Computed values

## N2O adsorbate on Ir(111) with an existing adlayer of 1.9 C5H4Me per nm², 1.61 nm² of surface per periodic cell
optB88-vdW//rev-vdW-DF2 results
remark: the same calculation in rev-vdW-DF2 missed its lab check on clean surfaces; the clean surface's cell may differ in width
adsorption energy difference from the bare surface (positive if weaker): -0.32 eV

## CH3CHOH adsorbed on Ru(0001) precovered with 2.5 acac per nm², 1.59 nm² cell, acac: acetylacetonate
optB88-vdW//rev-vdW-DF2 results
remark: the same calculation in rev-vdW-DF2 missed its lab check on clean surfaces; the clean surface's cell may differ in width
adsorption energy difference from the bare surface (positive if weaker): -0.01 eV

## NH3 on the (321) surface of molybdenum precovered with 3.0 (CH3)3CN species per nm², 1.67 nm² of surface per periodic cell
r2SCAN+rVV10//rev-vdW-DF2 results
remark: the same calculation in rev-vdW-DF2 missed its lab check on clean surfaces; the layer rearranges into a lower form than its reference; the search may have missed a lower arrangement of the layer; the clean surface's cell may differ in width
adsorption energy difference from the bare surface (positive if weaker): 0.20 eV

## NH2NH adsorbate on Rh(211) with an existing adlayer of 1.7 C5H4Me per nm², 1.78 nm² of surface per periodic cell
RPBE//rev-vdW-DF2 results
remark: the same calculation in rev-vdW-DF2 missed its lab check on clean surfaces; the layer has a lower arrangement that the search missed; the clean surface was searched harder than the layer; the clean surface's cell may differ in width
adsorption energy difference from the bare surface (positive if weaker): 0.05 eV

## CH3 on CoSi(100) (Co/Si termination) precovered by N,N′-dimethylacetamidinate at 3.2 per nm², 1.56 nm² cell, Me-amd: N,N'-dimethylacetamidinate
optB88-vdW//rev-vdW-DF2 results
remark: the same calculation in rev-vdW-DF2 missed its lab check on clean surfaces; the layer has a lower arrangement that the search missed; the clean surface's cell may differ in width
adsorption energy difference from the bare surface (positive if weaker): 0.21 eV